Computed values

Crystal	Space group	Case	Theory	Calculated energy band gap [eV]
InGa<sub>2</sub>N<sub>3</sub>	P3m1, no. 156	-	GW (G0W0@PBE)	1.15
VRuN<sub>2</sub>	P-6m2, no. 187	constrained to the TaVN<sub>2</sub> lattice	DFT-PBE	0.00